DFT results

Within DFT (r2SCAN), AuZnH2 [P4/mmm] is found to have a density of 8.683 g/cm³, a mean distance to the nearest neighbour of 1.927 Å, a lattice constant a of 3.118 Å, a lattice constant c of 5.201 Å and a mean distance from the Au site to its 8 nearest neighbours of 3.032 Å.
KNbWO6 [Imma] was studied in DFT-PBEsol, where its density equals 4.926 g/cm³, its mean distance to the nearest neighbour equals 2.023 Å, its lattice constant a equals 7.289 Å, its lattice constant b equals 7.331 Å, its lattice constant c equals 10.39 Å and its mean distance from the K site to its 18 nearest neighbours equals 3.574 Å.
tetragonal WAs [I4_1md] was studied in DFT (r2SCAN), where its density equals 13.22 g/cm³, its mean distance to the nearest neighbour equals 2.555 Å, its lattice constant a equals 3.356 Å, its lattice constant c equals 11.54 Å and its mean distance from the W site to its 6 nearest neighbours equals 2.558 Å.
half-Heusler PtHfGe was studied in DFT-PBEsol, where its density equals 12.98 g/cm³, its mean distance to the nearest neighbour equals 2.647 Å, its lattice constant a equals 6.113 Å and its mean distance from the Hf site to its 4 nearest neighbours equals 2.647 Å.
cubic MnAgCs2F6 [Fm-3m] was studied in DFT-PBEsol, where its density equals 5.421 g/cm³, its mean distance to the nearest neighbour equals 2.227 Å, its lattice constant a equals 8.728 Å and its mean distance from the Cs site to its 12 nearest neighbours equals 3.094 Å.
Within DFT (r2SCAN), KYSn2O6 [P4/mmm] is found to have a density of 5.874 g/cm³, a mean distance to the nearest neighbour of 2.168 Å, a lattice constant a of 4.016 Å, a lattice constant c of 8.087 Å and a mean distance from the Sn site to its 6 nearest neighbours of 2.031 Å.
Within DFT-PBEsol, MgMnBi2 [P4/nmm] is found to have a density of 8.698 g/cm³, a mean distance to the nearest neighbour of 2.952 Å, a lattice constant a of 4.423 Å, a lattice constant c of 9.706 Å and a mean distance from the Mg site to its 12 nearest neighbours of 3.246 Å.
orthorhombic TaBiSr2O6 [Pmm2] was studied in DFT-PBEsol, where its density equals 6.590 g/cm³, its mean distance to the nearest neighbour equals 2.089 Å, its lattice constant a equals 3.969 Å, its lattice constant b equals 7.799 Å, its lattice constant c equals 5.383 Å and its mean distance from the Sr site to its 8 nearest neighbours equals 2.763 Å.
hexagonal PdFeAs [P-62m] was studied in DFT-PBE, where its density equals 8.578 g/cm³, its mean distance to the nearest neighbour equals 2.517 Å, its lattice constant a equals 6.553 Å and its mean distance from the Fe site to its 11 nearest neighbours equals 2.830 Å.
HfGeSi2O8 [Pm] was studied in DFT-PBE, where its density equals 6.281 g/cm³, its mean distance to the nearest neighbour equals 1.853 Å, its lattice constant a equals 4.426 Å, its lattice constant b equals 2.891 Å, its lattice constant c equals 8.994 Å and its β of the conventional cell equals 90.02 °.
hexagonal Au3AlTh2 [P-6m2] was studied in DFT (r2SCAN), where its density equals 13.11 g/cm³, its mean distance to the nearest neighbour equals 2.882 Å, its lattice constant a equals 4.723 Å, its lattice constant c equals 7.096 Å and its mean distance from the Al site to its 3 nearest neighbours equals 2.727 Å.
Within DFT-PBEsol, cubic NbZrF6 [Fm-3m] is found to have a density of 3.504 g/cm³, a mean distance to the nearest neighbour of 2.064 Å, a lattice constant a of 8.268 Å and a mean distance from the Nb site to its 6 nearest neighbours of 2.070 Å.
Within DFT-PBEsol, tetragonal PtRb2H4 [I4/mmm] is found to have a density of 4.350 g/cm³, a mean distance to the nearest neighbour of 2.020 Å, a lattice constant a of 5.908 Å, a lattice constant c of 8.094 Å and a mean distance from the Rb site to its 8 nearest neighbours of 2.941 Å.
cubic sodium phosphide (Na3P) [Fm-3m] was studied in DFT-PBEsol, where its density equals 1.997 g/cm³, its mean distance to the nearest neighbour equals 2.999 Å, its lattice constant a equals 6.927 Å and its mean distance from the P site to its 8 nearest neighbours equals 2.999 Å. Experiment gives Na3P (P63/mmc) a density of 1.75 g/cm³ (X-ray density).
BeHgZn2Te4 [C2] was studied in DFT-PBEsol, where its density equals 6.328 g/cm³, its mean distance to the nearest neighbour equals 2.591 Å, its lattice constant a equals 8.549 Å, its lattice constant b equals 24.44 Å, its lattice constant c equals 6.043 Å and its β of the conventional cell equals 135.0 °.
tetragonal InSc3BN5 [I4mm] was studied in DFT-PBEsol, where its density equals 4.995 g/cm³, its mean distance to the nearest neighbour equals 1.917 Å, its lattice constant a equals 3.221 Å, its lattice constant c equals 21.18 Å and its mean distance from the B site to its 6 nearest neighbours equals 2.033 Å.
Within DFT-PBEsol, carobbiite (potassium fluoride) (-2% uniaxial strain along [001]) is found to have a density of 2.612 g/cm³, a mean distance to the nearest neighbour of 2.602 Å, a shortest distance from K to its first shell of neighbours of 2.602 Å, a longest distance from K to its first shell of neighbours of 2.664 Å and a mean transverse strain of 0.356 %. Experiment gives unstrained KF (Fm-3m) a density of 2.5 g/cm³ (given as relative density).
trigonal Zr2TiN3 [P-3m1] was studied in DFT (LDA), where its density equals 7.002 g/cm³, its mean distance to the nearest neighbour equals 2.192 Å, its lattice constant a equals 3.127 Å, its lattice constant c equals 7.626 Å and its mean distance from the Ti site to its 6 nearest neighbours equals 2.143 Å.
Within PBE+D3(BJ), CaI2 [P63mc] is found to have a density of 4.119 g/cm³, a mean distance to the nearest neighbour of 3.122 Å, a lattice constant a of 4.439 Å, a lattice constant c of 13.88 Å and a mean distance from the Ca site to its 6 nearest neighbours of 3.122 Å. Experimentally, CaI2 (hexagonal, P-3m1) has a density of 3.96 g/cm³.
rhombohedral tantalum disulfide (TaS2) [R-3m] was studied in PBE+D3(BJ), where its density equals 7.129 g/cm³, its mean distance to the nearest neighbour equals 2.466 Å, its lattice constant a equals 3.329 Å, its lattice constant c equals 17.85 Å and its shortest distance from Ta to another atom equals 2.466 Å. Experimentally, TaS2 (phase not stated) has a density of 6.86 g/cm³.
Within DFT-PBE, rhombohedral GaIn3N2As2 [R3m] is found to have a density of 5.850 g/cm³, a mean distance to the nearest neighbour of 2.283 Å, a lattice constant a of 3.862 Å, a lattice constant c of 78.04 Å and a mean distance from the N site to its 4 nearest neighbours of 2.256 Å.
Within DFT-PBEsol, rhombohedral ScAgGe2O6 [R-3] is found to have a density of 4.894 g/cm³, a mean distance to the nearest neighbour of 1.991 Å, a lattice constant a of 5.129 Å, a lattice constant c of 17.61 Å and a mean distance from the Sc site to its 6 nearest neighbours of 2.103 Å.
Within DFT-PBE, tetragonal SnPbRb2I6 [P4/mmm] is found to have a density of 4.107 g/cm³, a mean distance to the nearest neighbour of 3.409 Å, a lattice constant a of 6.337 Å, a lattice constant c of 12.67 Å and a mean distance from the Rb site to its 12 nearest neighbours of 4.481 Å.
Within DFT-PBEsol, RbBr [P63/mmc] is found to have a density of 2.756 g/cm³, a mean distance to the nearest neighbour of 3.360 Å, a lattice constant a of 5.820 Å, a lattice constant c of 6.793 Å and a shortest distance from Rb to another atom of 3.360 Å. In the lab, RbBr (Fm-3m) shows a density of 3.36 g/cm³.